Computed values

## UOsSn in F-43m
DFT (PBE) results
largest atomic moment: 1.61 μB
magnetisation: 0.32 T
size of the spin polarisation at Fermi level: 12 %
lead of parallel spins over the best other order: 64 meV per magnetic atom

## MgAuIn in F-43m
r2SCAN meta-GGA results
density: 8.31 g/cm³
cohesive energy: 2.97 eV/atom
states at Fermi level: 0.38 per eV per atom

## RbCrCl3 in C2/c
DFT (PBE) results
formation energy: -1.43 eV per atom

## RbEuGdF6 in P-6
DFT (PBE) results
net magnetic moment: 0.00 μB per atom

## MnAsO4 (manganese(III) arsenate) in C2/c
r²SCAN+U results
spin polarisation of a current along its best direction: 0.0 %
largest altermagnetic splitting: 0.00 eV
mean altermagnetic splitting: 0.000 eV
lead of the best altermagnetic order over the best other: -10.3 meV per magnetic atom

## CaFe2Se4 in I422
r²SCAN linear response, Monte Carlo results
Néel temperature by linear response: 632 K

## SiF3 in C2/m
r²SCAN+D4 results
volume: 14.7 Å³ per atom

## Ba3HfRe2O9 in Cmmm
r2SCAN meta-GGA results
density: 8.98 g/cm³
cohesive energy: 6.30 eV/atom